the Zn$_2$InTi$_2$TaO$_{10}$(0 0 1) surface (space group Pbcm) was studied in r2SCAN meta-GGA, where its surface energy equals 0.9 J/m2.
the BaSr$_3$Te$_2$Se$_2$(1 1 0) surface (space group P4/nmm) was studied in r2SCAN meta-GGA, where its surface energy equals 0.3 J/m2.